First-principles data

ScPd6Sn in P4/mmm by r2SCAN meta-GGA (remark: metallic, and in good metals electrons carry most of the heat) => K/G 2.60, P-wave velocity VP 4.87 km s⁻¹, transverse sound velocity 2.46 km s⁻¹, average sound velocity 2.75 km s⁻¹, Debye temperature TD 326 K, minimum lattice thermal conductivity κ_min 0.86 W m⁻¹ K⁻¹
C11H8BrNO3 in P-1 by r2SCAN+rVV10 => K/G 2.53, P-wave velocity VP 3.47 km s⁻¹, transverse sound velocity 1.76 km s⁻¹, average sound velocity 1.98 km s⁻¹, Debye temperature TD 268 K, minimum lattice thermal conductivity κ_min 0.81 W m⁻¹ K⁻¹
ScCu2Zn4 in I4/mmm by r2SCAN meta-GGA (remark: metallic, and in good metals electrons carry most of the heat) => K/G 2.12, P-wave velocity VP 5.03 km s⁻¹, transverse sound velocity 2.71 km s⁻¹, average sound velocity 3.02 km s⁻¹, Debye temperature TD 371 K, minimum lattice thermal conductivity κ_min 0.99 W m⁻¹ K⁻¹
Li12Mo5O17 in P-1 by r2SCAN+U => K/G 1.52, P-wave velocity VP 6.61 km s⁻¹, transverse sound velocity 3.91 km s⁻¹, average sound velocity 4.33 km s⁻¹, Debye temperature TD 615 K, minimum lattice thermal conductivity κ_min 1.8 W m⁻¹ K⁻¹
Li3BS3 in Pnma by r2SCAN meta-GGA => K/G 2.11, P-wave velocity VP 5.22 km s⁻¹, transverse sound velocity 2.81 km s⁻¹, average sound velocity 3.14 km s⁻¹, Debye temperature TD 356 K, minimum lattice thermal conductivity κ_min 0.88 W m⁻¹ K⁻¹
Mn3Ge in Pm-3n by r2SCAN meta-GGA (remark: metallic, and in good metals electrons carry most of the heat) => K/G 1.23, P-wave velocity VP 4.83 km s⁻¹, transverse sound velocity 3.01 km s⁻¹, average sound velocity 3.32 km s⁻¹, Debye temperature TD 410 K, minimum lattice thermal conductivity κ_min 1.0 W m⁻¹ K⁻¹
RbSb(SO4)F2 in Pna2_1 by r2SCAN meta-GGA => K/G 2.74, P-wave velocity VP 3.27 km s⁻¹, transverse sound velocity 1.62 km s⁻¹, average sound velocity 1.82 km s⁻¹, Debye temperature TD 214 K, minimum lattice thermal conductivity κ_min 0.57 W m⁻¹ K⁻¹
KSmS2 in R-3m by r2SCAN+rVV10 => K/G 1.55, P-wave velocity VP 4.72 km s⁻¹, transverse sound velocity 2.78 km s⁻¹, average sound velocity 3.08 km s⁻¹, Debye temperature TD 307 K, minimum lattice thermal conductivity κ_min 0.64 W m⁻¹ K⁻¹